First-principles data

At the GW (G0W0@r2SCAN) level, Sb$_{\mathrm{Ga}}$ (site 1 of 2) in monoclinic gallium(III) sulfide (substituted fraction x = 1/24) shows a calculated widest band gap in the vicinity of the Fermi level of 2.870 eV and a calculated HOMO-LUMO gap of 2.870 eV. Experiment gives undoped Ga2S3 (Cc) a band gap of 2.8 eV.